With r²SCAN, we obtain for monoclinic palladium platinum silicide (PdPtSi₂) (space group P2₁/m) an elastic tensor component C44 of 88.9 GPa, an elastic tensor component C55 of 102 GPa, an elastic tensor component C66 of 71.1 GPa, an elastic tensor component C15 of -2.0 GPa, an elastic tensor component C25 of -4.8 GPa and an elastic tensor component C35 of -2.2 GPa.
Calculations on monoclinic iridium niobium sulfide (IrNb₃S₈) (space group C2/m) with r2SCAN+rVV10 yield a cell volume per atom of 19.2 Å3/atom.
Calculations on SrIrGa3 (space group I4mm) with r²SCAN yield a number of 5d electrons per iridium atom in filled states of 8.2, a mean energy of the filled iridium 5d states measured from the Fermi level of -2.52 eV, a number of 4s electrons per gallium atom in filled states of 1.2, a mean energy of the filled gallium 4s states measured from the Fermi level of -6.33 eV, a number of 4p electrons per gallium atom in filled states of 2.2 and a mean energy of the filled gallium 4p states measured from the Fermi level of -3.07 eV.
Calculations on monoclinic magnesium manganese tungsten oxide (MgMn₂WO₆) (space group P2₁/c) with r2SCAN + spin-orbit coupling yield a magnetocrystalline anisotropy constant of 0.25 MJ/m³ and a magnetocrystalline anisotropy energy of 0.084 meV per magnetic atom.
Calculations on Ag3Zn2Al2 (space group P-1) with r²SCAN yield a Vzz(Zn) of -1.74 ×10²¹ V/m², an asymmetry parameter of the electric field gradient at Zn of 0.91, a magnitude of the Zn quadrupole coupling constant of 5.12 MHz, a highest-frequency Zn NQR line of 1.38 MHz, a Vzz(Al) of -1.42 ×10²¹ V/m² and an asymmetry parameter of the electric field gradient at Al of 0.55.
Calculations on cubic Cu-Ga-Al compound CuGaAl (space group F-43m) with r²SCAN yield a mean Cu Bader volume of 20.4 Å^3, a mean Ga Bader volume of 17.5 Å^3 and a mean Al Bader volume of 8.8 Å^3.
Calculations on Ni3PtGe2 (space group P4mm) with r²SCAN yield a shortest Ni–Ge distance of 2.33 angstrom and a shortest Pt–Ge distance of 2.39 angstrom.
With r2SCAN+rVV10, we obtain for monoclinic rubidium lithium lead iodide (RbLiPbI₄) (space group P2₁/m) a magnitude of the Li quadrupole coupling constant of 0.014 MHz, a highest-frequency Li NQR line of 0.007 MHz, a Vzz(Pb) of 18.4 ×10²¹ V/m² and an asymmetry parameter of the electric field gradient at Pb of 0.66.
With r²SCAN, we obtain for one-dimensional long-period superstructure Cu₃Pd (space group P4/mmm) a colour parameter L* of 83, an a* of 1, a b* coordinate in CIELAB colour space of 6 and a chroma in the CIE L*a*b* colour space of 6.
Calculations on MgAg4Ga (space group P4/mmm) with r²SCAN yield a Bader partial charge averaged over Mg sites of 1.54 e, a Bader partial charge averaged over Ag sites of -0.44 e and a Bader partial charge averaged over Ga sites of 0.21 e.
Calculations on orthorhombic scandium hafnium silicide (ScHfSi₄) (space group Amm2) with r²SCAN yield a mean Sc Bader volume of 10.5 Å^3, a mean Hf Bader volume of 13.6 Å^3 and a mean Si Bader volume of 18.7 Å^3.
With r²SCAN, we obtain for hexagonal Zr₄SiC₂As (space group P-6m2) a bulk modulus B of 162 GPa.